[DFT-r2SCAN] rock salt YN (Fm3̄m): E_f = -2.0 eV per atom; vs measured: formation enthalpy = -71.5 kcal/mol (fcc, 298 K)
[DFT-r2SCAN] trigonal Nb₃C₂S₂ (P3̄m1): E_f = -0.9 eV per atom
[DFT-r2SCAN] orthorhombic Hf₃Nb₂B₆ (Cmmm): E_f = -0.9 eV per atom
[DFT-r2SCAN] orthorhombic Rb₂CdO₂ (Pbcn): E_f = -1.2 eV per atom